Simulation summary

According to optB88-vdW, tetragonal Ga₃Al₃Ru₂Mn₄ in No. 139 (remark: doubtful: it includes the strain energy of another functional's geometry) has a mixing energy relative to Mn₂RuAl₃ and Mn₂RuGa₃ in the P4/mmm structure of -1.067 meV/atom.